Calculations on Sn2Ge11Si3 [Pm] with r2SCAN yield an a-axis lattice constant of 7.046 Å, a cell parameter along the b axis of 4.059 Å, a c of 13.47 Å and a β (conventional cell) of 99.92 degrees.
Calculations on Ir_Co (8-fold site) in MnCo3Ga4 [P4/mmm, no. 123] (1-in-12 replacement) with r2SCAN (remark: doubtful: the cells may be in different spin or electronic states, so their differences needn't come from the stated change) yield an a-axis lattice constant of 2.869 Å, a c of 12.05 Å and a relative variation of the volume per atom of 1.680 %.
With r2SCAN, we obtain for Rh3NiB2 [C2/m, no. 12] an a-axis lattice constant of 11.97 Å, a cell parameter along the b axis of 3.262 Å and a c of 7.525 Å.
Calculations on Bi_Te (site 1 of 4) in InAl3Te4 [P63mc, no. 186] (1-in-24 replacement) with r2SCAN+D3(BJ) yield an a-axis lattice constant of 4.150 Å, a c of 34.58 Å, an average nearest-neighbor distance at the 3-coordinate dopant site of 2.700 Å and a relative variation of the volume per atom of -0.268 %.
Calculations on Sr substituting for Ca in BaCaFe2O6 [P4/mmm] (1 in 4) with r2SCAN yield an a-axis lattice constant of 3.863 Å, a c of 7.693 Å, an average nearest-neighbor distance at the 12-coordinate dopant site of 2.697 Å and a relative variation of the volume per atom of 0.733 %.
With r2SCAN, we obtain for Ga_B (next to 3 P and 1 Sb) in B3P2Sb [Imm2, no. 44] (1-in-27 replacement) an a-axis lattice constant of 3.390 Å, a cell parameter along the b axis of 10.16 Å, a c of 4.817 Å, an average nearest-neighbor distance at the 4-coordinate dopant site of 2.284 Å and a relative variation of the volume per atom of 2.266 %.
With r2SCAN, we obtain for Ti3AgCu4 [Pmm2, no. 25] an a-axis lattice constant of 2.644 Å, a cell parameter along the b axis of 8.988 Å and a c of 4.746 Å.
Calculations on CsK2CdF5 [Immm] with HSE06 yield an a-axis lattice constant of 4.400 Å, a cell parameter along the b axis of 6.500 Å, a c of 12.58 Å, a ρ_calc of 3.864 g/cc, an average nearest-neighbour interatomic distance of 2.424 Å and a closest atom–atom distance of 2.200 Å.
With r2SCAN, we obtain for La9In3O2 [P-3m1, no. 164] an a-axis lattice constant of 7.229 Å and a c of 8.871 Å.
With PBEsol, we obtain for TiIrRh [P2/c, no. 13] an a-axis lattice constant of 5.362 Å, a cell parameter along the b axis of 7.722 Å, a c of 8.511 Å, a ρ_calc of 13.40 g/cc, an average nearest-neighbour interatomic distance of 2.641 Å and a β (conventional cell) of 105.2 degrees.
With r2SCAN, we obtain for Ge_Al (site 1 of 2) in In3AlAs4 [Pm, no. 6] (1-in-4 replacement) an a-axis lattice constant of 8.540 Å, a cell parameter along the b axis of 4.294 Å, a c of 11.89 Å, an average nearest-neighbor distance at the 4-coordinate dopant site of 2.554 Å and a relative variation of the volume per atom of 1.024 %.
With PBEsol, we obtain for Zr5Ni4Al [P4/m, no. 83] an a-axis lattice constant of 7.102 Å and a c of 9.869 Å.
Calculations on Zr5Sb3S [P-31m] with r2SCAN yield an a-axis lattice constant of 8.459 Å and a c of 6.091 Å.
Calculations on K2ScTlI6 [R3, no. 146] with HSE06 yield an a-axis lattice constant of 8.541 Å and a c of 21.90 Å.
Calculations on Fe_Mn (site 2 of 2) in Rb2Mn3O4 [P-1, no. 2] (1-in-12 replacement) with HSE06 (remark: not the ground state) yield an a-axis lattice constant of 6.001 Å, a cell parameter along the b axis of 6.668 Å, a c of 8.513 Å, an average nearest-neighbor distance at the 4-coordinate dopant site of 2.033 Å and a relative variation of the volume per atom of -0.627 %.
With r2SCAN, we obtain for Pt_Ag in La3Rh2Ag2Ge4 [Immm, no. 71] (1-in-6 replacement) an a-axis lattice constant of 4.209 Å, a cell parameter along the b axis of 4.354 Å, a c of 25.71 Å, an average nearest-neighbor distance at the 3-coordinate dopant site of 2.505 Å and a relative variation of the volume per atom of -0.630 %.
With r2SCAN, we obtain for a vanadium-for-Cu substitution in 2H-ScCuO2 (25% V doping) an a-axis lattice constant of 3.208 Å, a c of 11.48 Å, an average nearest-neighbor distance at the 2-coordinate dopant site of 1.930 Å and a relative variation of the volume per atom of 0.621 %.
With r2SCAN, we obtain for Ga_Zn (site 2 of 3) in CdZn3O4 [Pm, no. 6] (1-in-12 replacement) an a-axis lattice constant of 5.368 Å, a cell parameter along the b axis of 3.300 Å, a c of 5.854 Å, an average nearest-neighbor distance at the 4-coordinate dopant site of 1.873 Å and a relative variation of the volume per atom of 0.355 %.
Calculations on In_Zn in Cd3ZnS4 [R3m, no. 160] (1-in-4 replacement) with r2SCAN yield an a-axis lattice constant of 4.110 Å, a c of 40.16 Å, an average nearest-neighbor distance at the 4-coordinate dopant site of 2.604 Å and a relative variation of the volume per atom of 2.526 %.
With PBEsol, we obtain for B_C in K2PtC6N6 [P-31m, no. 162] (1-in-18 replacement) an a-axis lattice constant of 7.401 Å, a c of 6.753 Å, a mean nearest-neighbor distance dNN of the dopant site of 1.326 Å and a relative variation of the volume per atom of 0.575 %.
With r2SCAN, we obtain for BaLaTi2O6 [P4/mmm, no. 123] an a-axis lattice constant of 3.971 Å and a c of 7.901 Å.
With r2SCAN, we obtain for Si_Ga in Mn3GaC [R-3m, no. 166] (1-in-7 replacement) an a-axis lattice constant of 5.604 Å, a c of 6.861 Å, an average nearest-neighbor distance at the 12-coordinate dopant site of 2.758 Å and a relative variation of the volume per atom of -0.729 %.
With r2SCAN, we obtain for ScInAl2N4 [P3m1, no. 156] an a-axis lattice constant of 3.310 Å, a c of 10.69 Å, a ρ_calc of 4.414 g/cc, an average nearest-neighbour interatomic distance of 1.946 Å and a closest atom–atom distance of 1.865 Å.
Calculations on chalcopyrite-ordered Ga2AsSb with r2SCAN yield an a-axis lattice constant of 5.914 Å and a c of 11.74 Å.